DFT results

compound; space group; system; functional; remark; result; expt.
In3GaAl3N7; No. 8; -; HSE06; -; average distance between In and its 4 nearest neighbours 2.130 angstrom; -
TaNi4Ga; C2/m; (100) surface, 8.5 Å film; LDA; -; D(E) averaged from about 0.2 eV below to about 0.2 eV above E_F 0.668 states/eV per atom; -
Sr4Si3GeF4; No. 6; -; PET-MAD-S 1.6+D3(BJ) (machine-learned potential); -; formation energy -2.35 eV atom⁻¹; -
MnPt2Ni5; No. 47; neutral nickel vacancy (VNi) (site 1 of 4), 32-atom cell; BEEF-vdW; -; "D(E) averaged from about 0.4 eV below to about 0.4 eV above E_F 1.317 states/eV per atom; spin polarization near E_F -29.97 %; total magnetization of the cell 27.34 μB; maximum atom-resolved spin moment 3.362 μB"; -
Zr2Rh2Au; P4/mbm; (100) surface, 7.3 Å film; HISS; -; theoretical band gap E_g 0.00 eV; -
VNi2Zn; P4/mmm; (110) surface, 7.2 Å film; r2SCAN; -; D(E) averaged from about 0.2 eV below to about 0.2 eV above E_F 0.924 states/eV per atom; -
Ba3Ta2TiO9; No. 164; -; TASK; -; D(E) averaged from about 0.4 eV below to about 0.4 eV above E_F 0.247 states/eV per atom; -
Ba4Zn4P2BiSbO2; No. 1; -; LDA; doubtful: it includes the strain energy of another functional's geometry; formation energy -1.23 eV atom⁻¹; -
BaCu2Al; No. 12; -; PET-OMat-S (machine-learned potential); -; "G_Hill 19.41 GPa; E_VRH 51.00 GPa; isotropic Poisson ratio (VRH) 0.314; longitudinal wave velocity of the polycrystalline aggregate 3.700 km/s; polycrystalline transverse sound velocity 1.926 km/s; elastic Debye temperature θ_D 225.2 K"; -
Tl5In3C6; No. 6; -; r2SCAN; -; average distance between Tl and its 3 nearest neighbours 2.387 angstrom; -
SnPt3S4Se4; No. 164; chlorine atom occupying a sulfur lattice site (ClS) (site 1 of 2), 1 in 16; r2SCAN+D3(BJ); -; "lattice parameter a 3.663 angstrom; lattice parameter c 21.71 angstrom; ⟨d⟩ from the doped site to its 3 NNs 2.563 angstrom; change in average atomic volume 0.652 %"; -
Mo2V2STe7; P3m1; Ta substituting for V (6-fold site), 1 in 6; BEEF-vdW; -; "D(E) averaged from about 0.4 eV below to about 0.4 eV above E_F 0.432 states/eV per atom; spin polarization near E_F 11.60 %; total magnetization of the cell 5.98 μB; maximum atom-resolved spin moment 1.243 μB"; -
Pt2In3; P-3m1; Li substituting for In (11-fold site), 1 in 18; PBEsol; -; D(E) averaged from about 0.4 eV below to about 0.4 eV above E_F 0.257 states/eV per atom; -
(100)-oriented LaIr2B2C surface; No. 139; 7.7 Å film; HSE06; -; D(E) averaged from about 0.2 eV below to about 0.2 eV above E_F 0.254 states/eV per atom; -
(010)-oriented HfTiNi2 surface; No. 11; 9.9 Å film; r2SCAN; -; D(E) averaged from about 0.2 eV below to about 0.2 eV above E_F 0.828 states/eV per atom; -
LaYBi; No. 129; -; PET-MAD-S 1.6 (machine-learned potential); -; "elastic constant C44 23.99 GPa; isotropic Poisson ratio (VRH) 0.290; longitudinal wave velocity of the polycrystalline aggregate 3.551 km/s; polycrystalline transverse sound velocity 1.931 km/s; elastic Debye temperature θ_D 201.6 K"; -
W2V2S5Se3; P3m1; neutral F interstitial, 36-atom cell, from the pure elements; optB88-vdW; doubtful: it includes the strain energy of another functional's geometry; E_form -1.64 eV; -
Mg2Zn3SSe4; P1; -; PET-MAD-S 1.6 (machine-learned potential); -; "polycrystalline transverse sound velocity 2.422 km/s; elastic Debye temperature θ_D 282.0 K"; -
ZrCu2Ga; P63/mmc; -; PET-OMat-S (machine-learned potential); -; atomic volume 15.5 Å³/atom; -
h-LiMnBO3; -; palladium atom occupying a lithium lattice site (PdLi), 1 in 6; BEEF-vdW; not the ground state; substitutional energy 4.82 eV; -
SiBi4Te7; P-3m1; Sn substituting for Bi (site 1 of 2), 1 in 16; rVV10; -; substitutional energy 0.07 eV; -
(100)-oriented FePdNi4 surface; No. 12; 11.3 Å film; r2SCAN; -; magnetic moment 1.09 μB per atom; -
CoPSe; Pbca; (001) surface, 11.1 Å film; HSE12; -; theoretical band gap E_g 1.47 eV; -
TiAl7; No. 225; neutral aluminum antisite on the titanium site (AlTi), 32-atom cell, Al-rich; SevenNet-0 (machine-learned potential); -; E_form 0.30 eV; -
In5Al2PAs6; No. 44; neutral hydrogen at an interstitial site (H_i), 28-atom cell, from the pure elements; HSE06; doubtful: it includes the strain energy of another functional's geometry; E_form 2.06 eV; -
Pt7In; Fm-3m; -; r2SCAN; -; D(E) averaged from about 0.4 eV below to about 0.4 eV above E_F 1.104 states/eV per atom; -
HfVS2Se2; -; neutral selenium vacancy (Vac_Se) in a sheet, 36-atom cell; HSE06; -; "D(E) averaged from about 0.4 eV below to about 0.4 eV above E_F 0.016 states/eV per atom; total magnetization of the cell 8 μB; maximum atom-resolved spin moment 1.523 μB"; -
monoclinic Ga2S3; No. 9; antimony atom occupying a sulfur lattice site (SbS) (site 1 of 3), 1 in 24; AM05; -; "total magnetization of the cell 0.998 μB; maximum atom-resolved spin moment 0.267 μB"; -
CoNi7Ge4; No. 6; copper atom occupying a nickel lattice site (CuNi) (site 2 of 7), 1 in 14; AM05; doubtful: it includes the strain energy of another functional's geometry; substitutional energy 0.74 eV; -
stannite-type Cu2CdSnS4; -; strontium atom occupying a cadmium lattice site (SrCd), 1 in 4; HSE06; doubtful; theoretical width of the largest electronic gap close to E_F 1.079 eV; undoped Cu2CdSnS4 (stannite, I-42m): band gap 1.29 eV (direct)
Na4C4PN3; No. 42; -; PET-OMat-S (machine-learned potential); -; frequency of the highest optical mode at Γ in the computed cell 2102 cm-1; -
Cs2NaTiCl6; No. 225; -; PBEsol; -; magnetic moment 0.10 μB per atom; -